First-principles data

Calculations on danburite (CaSi₂B₂O₈) with r2SCAN yield a STH binding energy of 1.09 eV and a position of the hole polaron level relative to the valence band edge of 2.52 eV.
With r²SCANh, we obtain for monoclinic Y₁₁AgTa₄O₂₈ (P2) a total magnetic moment per atom of 0.0 μB per atom.
Calculations on Nb6As5S4 (P-62m) with B3LYP yield a total magnetic moment per atom of 0.0 μB per atom.
With r2SCAN, we obtain for the (021) surface of Na3PtO4 (P2/c) a surface energy of 0.9 J m⁻².
With HSE06, we obtain for monoclinic Mg₂TaN₃ (C2/m) a total magnetic moment per atom of 0.0 μB per atom.
With r²SCAN+rVV10, we obtain for monoclinic LiVO₂(OH)₂ (C2) a compression modulus of 31 GPa.
With the study of a defect (r²SCAN+rVV10, against HSE06's band edges), we obtain for an interstitial H atom in tetragonal Cu₂MgSiTe₄ (I4̄2m) a defect formation energy at mid-gap under the most favorable growth conditions of 1.51 eV.
With HSEsol, we obtain for BeB12H12 (C2/c) a volume per atom of 11 A^3/atom.
Calculations on monoclinic Ba₂Sr₂HfZr₃O₁₂ (P2₁/c) with r2SCAN yield a volume per atom of 14 A^3/atom.
With r2SCAN, we obtain for Pd3PtB2 (P21) a density of 11.58 g cm⁻³, a decomposition energy ΔE_d (compound minus competing phases) of -5 meV per atom, a cohesive energy per atom of 5.36 eV atom⁻¹ and a Fermi-level density of states of 0.25 per eV per atom.
Calculations on trigonal RbTa₈C₄O₂Se₆ (P3̄m1) with r2SCAN yield a total magnetic moment per atom of 0.0 μB per atom.
Calculations on HfFeAl (Imma) with r2SCAN yield a computed band gap of 0.0 eV.